Nb4N3 (I4/mmm, #139), O hopping between interstitial positions, resting configuration: O substituting for N, displaced N atom pushed off its site, maximum-diffusivity direction within the (001) plane, P_H2O = P_H2 = 1 bar, dilute solution assumed, no compound formed
functional: PBEsol + harmonic transition-state theory on rescaled r2SCAN geometries and vibrations
remark: not checked against measurements; the lowest interstitial has a host atom off its site, which may take a high barrier to reach; in the undisturbed crystal it would dissolve less, bind to vacancies more strongly and perhaps move faster; one saddle of the network is mostly a move of host atoms, with an assumed prefactor; a lower path may have been missed; reaching this path from the most stable site may cost more; beyond the dilute limit, so only a formal value
log₁₀[Φ/(atoms m⁻¹ s⁻¹)] at 100 °C: -23.4
log₁₀[Φ/(atoms m⁻¹ s⁻¹)] at 400 °C: -3.8
log₁₀[Φ/(atoms m⁻¹ s⁻¹)] at 800 °C: 5.5

Ti5Si3 (P6_3/mcm, #193), Br hopping between interstitial positions, HBr/H2 atmosphere with 1 bar of each gas, along the fastest direction [001], extrapolated from the dilute regime assuming no compound forms
functional: RPBE + harmonic transition-state theory on rescaled r2SCAN geometries and vibrations
remark: not checked against measurements; one saddle of the network is mostly a move of host atoms, with an assumed prefactor
log₁₀[Φ/(atoms m⁻¹ s⁻¹)] at 100 °C: -29.3
log₁₀[Φ/(atoms m⁻¹ s⁻¹)] at 400 °C: -9.2
log₁₀[Φ/(atoms m⁻¹ s⁻¹)] at 800 °C: 0.3

Ta (Im-3m), B migration by the interstitial mechanism, under 1 bar each of B2H6 and H2, as if the solution stayed dilute and no compound formed
functional: r2SCAN + harmonic transition-state theory
remark: this method missed its lab check on diffusivities; beyond the dilute limit, so only a formal value
log₁₀[Φ/(atoms m⁻¹ s⁻¹)] at 100 °C: 15.9
log₁₀[Φ/(atoms m⁻¹ s⁻¹)] at 400 °C: 21.2
log₁₀[Φ/(atoms m⁻¹ s⁻¹)] at 800 °C: 23.7

Pt (Fm-3m, #225), Ar hopping between interstitial positions, Ar replacing Pt at rest, the Pt atom kicked out, gas reference Ar at 1 bar, dilute, no compounds formed
functional: PBEsol + harmonic transition-state theory on rescaled r2SCAN geometries and vibrations
remark: not checked against measurements; run without spin, though r2SCAN would give the crystal moments; the small cell strains the interstitial, raising its energy; the small cell strains the saddle, raising its energy; the barrier differs much at the rougher settings that chose the path; reaching this path from the most stable site may cost more
log₁₀[Φ/(atoms m⁻¹ s⁻¹)] at 100 °C: -141.8
log₁₀[Φ/(atoms m⁻¹ s⁻¹)] at 400 °C: -71.6
log₁₀[Φ/(atoms m⁻¹ s⁻¹)] at 800 °C: -39.1